First-principles data

Compound; Space group; System; Functional; Result
TiTaCN(112̄0) surface; R3m, no. 160; thickness t = 6.1 Å; PET-MAD-S 1.6 (machine-learned potential); surface energy 3.26 J/m²
BeFeNi₂(110) surface; P4/mmm, no. 123; thickness t = 3.6 Å; GGA-PBE; "density of states within about 0.2 eV of the Fermi level 0.873 states/eV per atom; spin polarisation near the Fermi level -40.67 %; largest spin moment on one atom 2.890 μB"
rutile GeO2; P42/mnm; (001) surface, 7.2 Å film; LDA; electron affinity 6.59 eV
Cu₃Au₅; I4/mmm, no. 139; neutral N interstitial, 32-atom supercell; GGA-PBEsol; largest shift of a host atom 0.343 Å
zircon-type ScPO4; I41/amd; (110) surface, 4.7 Å film; PET-OMAD-S (machine-learned potential); surface energy 0.86 J/m²
CoNi₂Si₃Ge₃; Imm2, no. 44; -; LDA; density of states within about 0.4 eV of the Fermi level 0.291 states/eV per atom
Co2Ni2SiGe; Pm; neutral Co-on-Ge antisite (next to 6 Co and 4 Ni), 24-atom cell; GGA-PBE; "density of states within about 0.4 eV of the Fermi level 0.852 states/eV per atom; spin polarisation near the Fermi level -37.93 %; net spin moment of the cell 8.884 μB; largest spin moment on one atom 1.943 μB"
Nb₅V₂(100) surface; C2/m, no. 12; thickness t = 13.9 Å; r²SCAN; density of states within about 0.2 eV of the Fermi level 1.235 states/eV per atom